First-principles data

amorphous InGaZnO4 of low density (4.75 g/cm³), H atom (of a hydroxyl; nearest O at 0.977 and 2.00 Å; its O has In at 2.24 Å (which has 6 O), In at 2.25 Å (6 O), In at 2.25 Å (5 O)) at interstitial H (charge +1; as a hydroxyl; nearest metals In at 2.8 Å, In at 2.8 Å, Ga at 2.8 Å, In at 2.9 Å and Ga at 2.9 Å) by LAK on r²SCAN geometries (remark: such values missed their lab check, which had only other elements; a learned potential made the glass) => NQCC C_Q for ²H 0.260 MHz, quadrupolar asymmetry parameter ηQ 0.03